First-principles data

(100) InGa₂N₂As surface in Imm2, film thickness 6.9 Å by r²SCAN => surface energy 0.67 J/m2
Ru2PtCuAl2 in P4/mmm, (110) surface, 8.5 Å film by PBEsol => density of states within about 0.2 eV of the Fermi level 0.921 states/eV per atom
As₂O₃ in C2, two-dimensional crystal, N = 2 layers by r2SCAN+rVV10 => ionization energy 6.17 eV
(112̄0) InBSb₂ surface in P3m1, film thickness 8.1 Å by r2SCAN+D3(BJ) => ionization energy 4.62 eV
In₂Ga₃Sb₅ in F222, Sn_Sb (next to 4 Ga and 2 Sb), sublattice concentration 1/15 by r²SCAN => substitution energy 0.07 eV
Ta₃Au in P4/mmm by PET-MAD-S 1.6 (machine-learned potential) => energy of formation -0.07 eV/atom
Pb₃SnS₄ in Pmn2₁, Se_S (site 2 of 3), sublattice concentration 1/16 by HSE06 => calculated widest gap near the Fermi level 0.805 eV, calculated gap between filled and empty levels 0.805 eV
BaNi₃Zn₂ in P6/mmm, Ga_Zn, 16.7% Ga substitution by r²SCAN => lattice constant a 5.435 Å, lattice constant c 3.805 Å, mean distance from the doped site to its 6 nearest neighbours 2.447 Å, change in volume per atom 0.240 %
ScInGa₂N₄ in R3̄m, neutral V_Sc, 32-atom host supercell, chemical potentials taken from the elemental phases by r²SCAN => defect formation energy 8.94 eV
Au5Ag2Al in Pbam, (100) surface, 14.0 Å film by EAM (force field) => surface energy 1.23 J/m2
TiPt2CuAl2 in P2/m, (110) surface, 7.5 Å film by HSE06 => density of states within about 0.2 eV of the Fermi level 0.449 states/eV per atom
(110) elpasolite Rb₂NaCrF₆ surface, film thickness 5.9 Å by r²SCAN => largest spin moment on one atom 2.501 μB
Ge2Si3C5 in Imm2, sheet, 2 layers by r2SCAN+rVV10 (remark: doubtful) => work function 4.67 eV
MnNi₃Ga, (110)-oriented film, thickness ≈ 8 Å, indices referred to the ordered cell by r²SCAN => net moment 0.98 μB/atom
(100) MgPb₄Se₅ surface in C2/m, film thickness 18.3 Å by PBEsol => ionization energy 4.39 eV
HfSnS4 in Imma by r²SCAN => mean distance from Hf to its 6 nearest neighbours 2.556 Å